compound  symmetry  case  theory  remark  result
monolayer GaSe-type AlS on a polar monolayer of CuInP2S6  -  √3×√3 on 1×1 cells, rotated by 30°, the polar layer strained to fit, the polar layer's dipole towards GaSe-type AlS, which lies on its side with the Cu  r²SCAN+rVV10  not checked against measurements  valence band maximum relative to the vacuum above (at Γ in the supercell's folded zone) -6.029 eV; VBM weight on layer 1 from the bottom 100 %; VBM weight on layer 2 from the bottom 0.00 %; conduction band minimum relative to the vacuum above (at M in the supercell's folded zone) -4.039 eV; fraction of the CBM state localized on layer 1 from the bottom 3 %; fraction of the CBM state localized on layer 2 from the bottom 97 %
silicon–carbon bond scission by the OH⁻ ion in water for SiC or SiCO modeled as the cluster Si(OH)3-CH2SiH3  -  1 further explicit water, etchant at 1 mol/L, associative path  PBE0-D3(BJ)/SMD//B3LYP-D4  this method missed its lab check; with so few waters the separated reactants lie too high, so the etchant seems too reactive  ΔGRC relative to isolated reactants (T = 25 °C) -25.7 kJ mol⁻¹; Gibbs free energy of the first transition state (Si-O bond formation and H transfer) relative to the separated reactants at 25 °C 30.8 kJ mol⁻¹; G(adduct intermediate) − G(separated reactants) at 25 °C 7.6 kJ mol⁻¹; relative free energy of TS2 at 25 °C (Si-C cleavage and H transfer, separated reactants taken as zero) 67.2 kJ mol⁻¹; G_rel of the product complex (25 °C, reference: infinitely separated reactants) -95.8 kJ mol⁻¹
Mo  Im-3m  in hydrostatic tension  r²SCAN  -  dilatation (V − V0)/V0 at mean linear strain εm = 0.8% 2.4 %; dilatation (V − V0)/V0 at mean linear strain εm = 2% 6.1 %; dilatation (V − V0)/V0 at mean linear strain εm = 4% 12.5 %
intermediate in the aqueous cleavage of the Si-O bond of Si(CH3)2(OH)-OSiH3 (a cluster model of a low-k organosilicate) by acid hydrolysis with H3O⁺  -  3 further explicit waters, etchant at 1 mol/L, associative path; at this point: adduct  B3LYP-D4/C-PCM  -  internuclear distance of the scissile Si–O bond to the leaving group 1.937 angstrom
clean Cu(111) slab  -  etch step CH3F(g) → CH3 (on 3 Cu) + F (on 3 Cu) (CH3F breaking its C-F bond), A = 0.88 nm² per surface cell  r²SCAN+rVV10  -  Bader charge on the reacting Cu atom in the transition state 0.13 e; Bader charge on the reacting C atom in the transition state 0.07 e; Bader charge on the reacting F atom in the transition state -0.68 e
amorphous HfO2 with 6.7×10¹⁴ OH/cm²  -  reaction O-H* + Hf(MeCp)2Me2 → O-Hf(MeCp)Me2* + MeCpH (Hf(MeCp)2Me2 = dimethylbis(methylcyclopentadienyl)hafnium) at a full inhibitor layer of aniline (bound by aniline + OH* → C6H6N* + H2O; 4.2 per nm²), less one molecule per cell,, slab cell with a surface area of 1.19 nm²  r²SCAN+rVV10  not checked against measurements; a surface atom is drawn up, over an unknown barrier; one patch of a glass that a learned potential made  E(adsorbed products) − E(separated reactants) 1.77 eV; ΔE, separated reactants → separated products 0.96 eV
amorphous indium gallium zinc oxide with an atomic ratio of In:Ga:Zn = 4:1:1  -  In atom (bonded to 6 O; 2.70 Å from the defect) at interstitial H (charge -1; as a hydroxyl; nearest metals In at 2.3 Å, Zn at 2.4 Å, In at 2.6 Å, In at 2.7 Å and In at 3.4 Å)  r²SCAN  such values missed their lab check, which had only other elements; a learned potential made the glass; it may ionize in a larger cell; metals trap two of the electrons, and in HSE06 such forms are almost never as stable as charge +1; includes a lasting rearrangement of the glass  QCC C_Q for In-115 145 MHz; ηQ 0.59
W(110) (clean surface)  -  reaction Hf(NMe2)4 → Hf(NMe2)3* + NMe2* (Hf(NMe2)4 = tetrakis(dimethylamido)hafnium) at a full inhibitor layer of isopropanol (bound by iPrOH → C3H7O* + ½ H2; 4.0 per nm²), slab cell with a surface area of 1.48 nm²  optB88-vdW//r²SCAN+rVV10  not checked against measurements; from a constrained structure, not a true saddle  apparent barrier (transition state vs. separated reactants) 1.65 eV; activation barrier relative to the adsorbed state 2.54 eV; ΔE‡ shift of the TS level by the inhibitor (inhibited − uninhibited, best site on each) 4.61 eV